Calculated properties

| Formula | Case | Theory | Remark | Quadrupole coupling C_Q of ¹⁷O [MHz] |
|---|---|---|---|---|
| a-In–Ga–Zn–O with cation ratio In:Ga:Zn = 5:1:6 | O atom (bonded to 2 In and 2 Zn; 3.59 Å from the defect) at an O vacancy (charge +2; the missing O was bonded to 2 In and 2 Zn; nearest metals Zn at 2.0 Å, Zn at 2.4 Å, In at 2.4 Å, In at 2.7 Å and Zn at 3.0 Å) | LAK on r2SCAN geometries | such values missed their lab check; a learned potential made the glass | 2.32 |
| a-In–Ga–Zn–O with cation ratio In:Ga:Zn = 2:1:2 | O atom (bonded to 1 In and 2 Ga; 2.92 Å from the defect) at an O vacancy holding one H (charge +1; as H on metal; the missing O was bonded to 1 In, 1 Ga and 1 Zn; nearest metals Ga at 1.8 Å, Zn at 1.9 Å, In at 2.2 Å, In at 3.5 Å and Ga at 3.5 Å) | HSE06 on r2SCAN geometries | such values missed their lab check; a learned potential made the glass | -3.28 |
| amorphous In-Ga-Zn oxide (In:Ga:Zn = 1:4:1) | O atom (bonded to 3 Ga; 3.67 Å from the defect) at interstitial H (charge -1; as a hydroxyl; nearest metals Ga at 2.4 Å, Ga at 2.4 Å, Ga at 2.4 Å, Ga at 2.5 Å and Ga at 2.8 Å) | LAK on r2SCAN geometries | such values missed their lab check; a learned potential made the glass; it may ionize in a larger cell; metals trap two of the electrons, and in HSE06 such forms are almost never as stable as charge +1 | 5.11 |
| a-In–Ga–Zn–O with cation ratio In:Ga:Zn = 1:1:4 | O atom (bonded to 1 In, 1 Ga and 1 Zn; 3.98 Å from the defect) at an O vacancy (charge 0; the missing O was bonded to 2 In and 2 Zn; nearest metals In at 1.8 Å, In at 2.2 Å, Zn at 2.4 Å, Zn at 3.0 Å and Zn at 3.4 Å) | HSE06 on r2SCAN geometries | such values missed their lab check; a learned potential made the glass; it may ionize in a larger cell | 5.25 |
| a-In–Ga–Zn–O with cation ratio In:Ga:Zn = 3:1:1 | O atom (bonded to 2 In, 1 Ga and 1 Zn; 2.76 Å from the defect) at an O vacancy (charge +2; the missing O was bonded to 2 In and 2 Zn; nearest metals Zn at 2.2 Å, In at 2.4 Å, In at 2.5 Å, Zn at 2.7 Å and Ga at 3.4 Å) | LAK on r2SCAN geometries | such values missed their lab check; a learned potential made the glass | 2.77 |
| a-InGaZnO4 | O atom (bonded to 2 In and 1 Ga at 1.86 to 2.11 Å), defect-free, melt-quenched sample 6 | HSE06 on r2SCAN geometries | such values missed their lab check; a learned potential made the glass | 6.14 |
| a-In2O3 | O atom (bonded to 3 In at 2.02 to 2.09 Å), defect-free, melt-quenched sample 3 | LAK on r2SCAN geometries | such values missed their lab check; a learned potential made the glass | 4.70 |
| amorphous In-Ga-Zn oxide (In:Ga:Zn = 10:1:1) | O atom (bonded to 3 In; to 3 In and 1 Zn without the defect; 3.49 Å from the defect) at interstitial H (charge -1; as H on metal; nearest metals In at 1.8 Å, In at 1.8 Å, In at 3.2 Å, In at 3.3 Å and In at 3.5 Å) | HSE06 on r2SCAN geometries | such values missed their lab check; a learned potential made the glass; usually not the lowest form at this charge; includes a lasting rearrangement of the glass | 2.79 |